| Crystal | Symmetry | Method | Result |
|---|---|---|---|
| Ce$_2$HfVN$_5$ | Cmc2$_1$ | r²SCAN | V quadrupolar coupling magnitude 5.61 MHz; max. NQR freq. (V) 1.12 MHz |
| C$_7$H$_{10}$ClN$_3$O$_3$S | P$\bar{1}$ | r2SCAN+rVV10 | Cl quadrupolar coupling magnitude 70.7 MHz; max. NQR freq. (Cl) 35.5 MHz |
| Cs$_3$RbAu$_6$S$_5$ | P31m | r2SCAN+rVV10 | Rb quadrupolar coupling magnitude 12.6 MHz; max. NQR freq. (Rb) 6.30 MHz |
| In$_7$Ga$_2$Bi$_2$ | C2/m | r²SCAN | Bi quadrupolar coupling magnitude 198 MHz; max. NQR freq. (Bi) 33.0 MHz |
| ZrNbMo$_2$ | P4/mmm | r²SCAN | Nb quadrupolar coupling magnitude 6.28 MHz; max. NQR freq. (Nb) 1.05 MHz; electric field gradient V$_{zz}$ at Mo 0.96 ×10²¹ V/m²; EFG asymmetry parameter η at the Mo site 0.00; Mo quadrupolar coupling magnitude 0.511 MHz; max. NQR freq. (Mo) 0.153 MHz |
| CuMg30ZnO32 | P4/mmm | r2SCAN+U | Zn quadrupolar coupling magnitude 12.6 MHz; max. NQR freq. (Zn) 3.79 MHz |
| Rb$_2$Ba$_6$Sb$_5$HO | I4/mcm | r2SCAN+rVV10 | O quadrupolar coupling magnitude 0.264 MHz; max. NQR freq. (O) 0.079 MHz; electric field gradient V$_{zz}$ at H 0.27 ×10²¹ V/m²; EFG asymmetry parameter η at the H site 0.00; H quadrupolar coupling magnitude 0.018 MHz; max. NQR freq. (H) 0.014 MHz |
| Pt$_5$InAs | P4/mmm | r²SCAN | As quadrupolar coupling magnitude 19.0 MHz; max. NQR freq. (As) 9.50 MHz |